1. hexagonal Si3N4 (10-10)/rhombohedral Bi2GeTe4 (0001): r²SCAN+rVV10 work of interfacial separation 0.71 J m⁻², shortest nearest-neighbour distance across the interface 2.19 Å, interfacial dipole 0.70 eV
2. LaOCl (001) (matlockite structure)/Al (111) interface: r²SCAN+rVV10 (remark: this method failed a lab check: a work of adhesion's change between two substrates) work of separation (WoS) 0.28 J m⁻², effective work of adhesion min(W_sep, 2γ_metal) 0.28 J m⁻², wetting angle 137 degrees
3. trirutile ZnSb2O6 (100)/cubic CsH (100): r²SCAN+rVV10 work of interfacial separation 0.46 J m⁻², shortest nearest-neighbour distance across the interface 2.98 Å, interfacial dipole 2.50 eV
4. F-43m CdTe(110) on Cmc21 Ag2GeS3(100): r²SCAN+rVV10 work of interfacial separation 0.21 J m⁻², shortest nearest-neighbour distance across the interface 2.78 Å, interfacial dipole -0.40 eV
5. orthorhombic BaTiO3 (100)/monoclinic Al2O3 (100): r²SCAN+rVV10 work of interfacial separation 2.06 J m⁻², shortest nearest-neighbour distance across the interface 1.94 Å, interfacial dipole -0.67 eV
6. orthorhombic Sb2S3 (100)/tetragonal SmSF (001): r²SCAN+rVV10 work of interfacial separation 0.36 J m⁻², shortest nearest-neighbour distance across the interface 2.96 Å, interfacial dipole -0.47 eV
7. hexagonal Sc2O2S (0001)/rhombohedral RbLuO2 (0001): r²SCAN+rVV10 work of interfacial separation 0.26 J m⁻², shortest nearest-neighbour distance across the interface 3.31 Å, interfacial dipole 1.60 eV
8. tetragonal TeO2 (110)/cubic ZnS (111)A: r²SCAN+rVV10 work of interfacial separation 1.01 J m⁻², shortest nearest-neighbour distance across the interface 1.88 Å
9. TaC (110) (rock salt structure)/Al3Sc (111) interface: r²SCAN+rVV10 work of separation (WoS) 3.73 J m⁻², effective work of adhesion min(W_sep, 2γ_metal) 3.00 J m⁻², wetting angle 0 degrees, interlayer distance at the interface 1.92 Å
10. tetragonal TiAl (101)/cubic Gd2O3 (110): r²SCAN+rVV10 (remark: this method failed a lab check: work of separation) work of interfacial separation 1.39 J m⁻²
11. Fm-3m PbS(100) on F-43m CdSe(110): r²SCAN+rVV10 work of interfacial separation 0.51 J m⁻², shortest nearest-neighbour distance across the interface 2.62 Å, interfacial dipole -1.12 eV
12. chalcopyrite MgGeAs2 (100)/tetragonal MgSiAs2 (100), coincidence cell 3: r²SCAN+rVV10 work of separation (WoS) 2.54 J m⁻², smallest atom-to-atom distance between the two slabs 2.43 Å, interfacial dipole -0.29 eV
13. P42/mnm MgSb2O6(100) on P4/nmm ThOS(001): r²SCAN+rVV10 work of interfacial separation 0.77 J m⁻², shortest nearest-neighbour distance across the interface 2.17 Å, interfacial dipole 0.81 eV
14. chalcopyrite MgGeAs2 (110)/cubic GaAs (110): r²SCAN+rVV10 work of separation (WoS) 1.57 J m⁻², smallest atom-to-atom distance between the two slabs 2.41 Å, interfacial dipole -0.24 eV
15. cubic ScAl3 (110)/cubic FeCo (110): r²SCAN+rVV10 work of interfacial separation 3.88 J m⁻², shortest nearest-neighbour distance across the interface 2.39 Å, V_CPD -0.92 eV
16. hexagonal C (0001)/thortveitite-type In2Si2O7 (110): r²SCAN+rVV10 (remark: this method failed a lab check: work of separation) work of interfacial separation 0.33 J m⁻²